First-principles data

formula, symmetry, method, result
Li2CaSn, Fm-3m, r2SCAN, mean atomic volume 20.7 Å³/atom
NaHoTi2O6, P21/m, a symmetry test for piezoelectricity, "maximum piezoelectric energy-harvesting FOM (e31,f)²/(ε_0ε_r) 0.0 GPa; hydrostatic charge constant (dh) 0.0 pC/N; largest shear piezoelectric strain constant 0.0 pC/N; largest squared coupling factor of the thickness-shear mode 0.0 %"
Hg3In2Se5I2, P1, r2SCAN+rVV10, mean atomic volume 31.2 Å³/atom
BeWO4, F-43m, r2SCAN, electronic part of the relative permittivity (εel) 2.35; wavenumber of the lowest optical phonon at the Γ point 23 cm-1; highest Γ-point phonon frequency including LO–TO splitting 1096 cm-1
NaAg2, Fd-3m, isotropic Eliashberg theory in PBEsol, superconducting critical temperature Tc from the isotropic Eliashberg equations 0.0 K
CaCuTeI, P3m1, HSE06+D3, calculated bandgap energy 2.39 eV
CoAl3O6, R3, r2SCAN, ΔEf -2.79 eV/atom
LaTaO4, Cmc21, "a calculation of effective masses (r2SCAN on HSE06's structure, without spin-orbit coupling)", "⟨mh*⟩ 3.59 m0; electron effective mass for density of states calculations 3.35 m0; effective electron mass mn* in the direction of lowest mass 0.89 m0; electron effective mass in the heaviest direction 2.87 m0; splitting between the lowest and next conduction bands at the conduction band minimum 0.14 eV; m*_DOS,h 10.14 m0"
LiUF6, R-3, r2SCAN+U, mean atomic volume 14.1 Å³/atom
RbSnAs, P63mc, r2SCAN, ΔEf -0.48 eV/atom
CaIrIn4, Pmma, r2SCAN, bulk resistivity at room temperature 20.4 μΩ·cm
RhSe3, C2/m, r2SCAN+D4, ρ 6.03 g/cc; ΔE vs. competing phases 104 meV/atom; total density of states (TDOS) at EF 0.20 per eV per atom